Simulation summary

| Compound | Space group | Theory | Bulk elastic modulus [GPa] |
|---|---|---|---|
| LiAgScAlSe4 | I-4 | PBEsol | 45 |
| Rb₂KOCl | Cmcm | SevenNet-l3i5 (machine-learned potential) | 16 |
| Ni2V2O7 | C2/m | PET-OMat-S (machine-learned potential) | 120 |
| Hf2AgCu | P4mm | PBEsol | 135 |
| V4Ru8GaSi3 | Pmmm | MACE-MPA-0 (machine-learned potential) | 269 |
| Al₂InB₃P₃Sb₃ | P31m | PET-OMAD-S (machine-learned potential) | 83 |
| Hf6ZrTiN2 | Fm-3m | HISS | 157 |
| BeSiSb2 | I-42d | SevenNet-l3i5+D3(BJ) (machine-learned potential) | 78 |
| HfSn2S5Se | Cm | PET-MAD-S 1.6+D3(BJ) (machine-learned potential) | 36 |
| Sc₂HfZr₂Co₂ | P1 | PET-OMat-S (machine-learned potential) | 87 |
| In5N2PAs2 | Imm2 | SevenNet-0 (machine-learned potential) | 63 |
| MgZnPt₆ | Fm3̄m | PBEsol | 229 |
| Pb₄AsI₅ | C2/m | PET-MAD-S 1.6+D3(BJ) (machine-learned potential) | 20 |
| Mn₃Fe₂Ge₃ | P6₃/mcm | MACE-MPA-0 (machine-learned potential) | 103 |
| RuRhNi₃ | Cm | PET-OMat-S (machine-learned potential) | 224 |
| Rh4Pt5 | I4/mmm | r2SCAN | 277 |
| MgZnSi₂As₄ | Ama2 | SevenNet-0 (machine-learned potential) | 53 |
| BaMgZnGa₂ | I4̄m2 | MACE-MPA-0 (machine-learned potential) | 36 |
| Fe12Co3Ni | Pm-3m | EAM (force field) | 174 |
| Y₃PdPtCd₄ | Cm | PET-OMAD-S (machine-learned potential) | 73 |
| Mn₃Fe₃Co₅Si₅ | R3m | MACE-MPA-0 (machine-learned potential) | 195 |
| Ag₃Au₅Sn₈ | C2/m | SevenNet-l3i5 (machine-learned potential) | 65 |
| Pb₄SnSeTe₄ | R3̄m | PET-OMat-S (machine-learned potential) | 38 |
| MgZnCd₄S₂Se₄ | Cm | PET-OMAD-S (machine-learned potential) | 54 |